O adlayer on a monolayer Fe film on the Cu(111) substrate / the mean of r2SCAN and BEEF-vdW / adsorption energy E$_{ads}$ of O at 1/4 monolayer: -3.27 eV / oxygen adsorption energy for the coverage step from 1/4 to 1/2 ML: -2.41 eV / differential adsorption energy of oxygen on going from 1/2 to 1 monolayer: -1.58 eV / frequency of the oxygen vibration normal to the surface at 1/4 ML coverage: 498 cm⁻¹ / energy to exchange the top two layers with adsorbed oxygen: 0.72 eV atom⁻¹